| compound | case | theory | remark | result |
|---|---|---|---|---|
| a-SiO2 with an OH site density of 4.1 sites/nm² | reaction MoOF4 → MoOF3* + F* at a full inhibitor layer of bis(dimethylamino)dimethylsilane (bound by SiMe2(NMe2)2 + H* → SiC4H12N* + C2H7N; 2.1 per nm²), in-plane cell area 1.45 nm², pressure of the gas 10 Pa | transition-state theory on rev-vdW-DF2//r²SCAN+rVV10 | not checked against measurements; a product has no bond to the surface, and might desorb; from a constrained structure, not a true saddle; one patch of a glass that a learned potential made; the product can fall back, so it assumes a further step that takes 1 s; the slab has a lower form; with estimated vibrations | log10 of the net rate per site in s⁻¹ at 250 °C, ignoring competing reactions -9.4; log10 of the net rate per site in s⁻¹ at 400 °C, ignoring competing reactions -9.7; log10 of the net rate per site in s⁻¹ at 550 °C, ignoring competing reactions -10.4 |
| bare Ru(0001) | reaction Si(OH)(OtBu)3 → Si(OH)(OtBu)2* + OtBu* (Si(OH)(OtBu)3 = tris(tert-butoxy)(hydroxy)silane), 1.01 nm² cell, gas at 10 Pa | transition-state theory on optB88-vdW//r²SCAN+rVV10 | r2SCAN+rVV10 missed its lab check on sticking probabilities; crowded by its periodic images; the product can fall back, so it assumes a further step that takes 1 s | log10 of the net rate per site in s⁻¹ at 150 °C, ignoring competing reactions 3.3; log10 of the net rate per site in s⁻¹ at 250 °C, ignoring competing reactions 3.5; log10 of the net rate per site in s⁻¹ at 350 °C, ignoring competing reactions 2.0; log10 of the net rate per site in s⁻¹ at 450 °C, ignoring competing reactions -0.4 |
| a-Si3N4 surface bearing 4.3 NH2 groups and 4.3 NH groups per nm² | reaction NH2* + nPrCOOH → C4H7O2* + NH3 (nPrCOOH = butanoic acid), in-plane cell area 1.16 nm², pressure of the gas 10 Pa | transition-state theory on ωB97M-V//r²SCAN+rVV10 | r2SCAN+rVV10 missed its lab check on sticking probabilities; its edge-sharing tetrahedra may be unusually reactive; one patch of a glass that a learned potential made; the slab has a lower form | log10 of the net rate per site in s⁻¹ at 150 °C, ignoring competing reactions 0.5; log10 of the net rate per site in s⁻¹ at 250 °C, ignoring competing reactions 0.2; log10 of the net rate per site in s⁻¹ at 350 °C, ignoring competing reactions 0.0; log10 of the net rate per site in s⁻¹ at 450 °C, ignoring competing reactions -0.1 |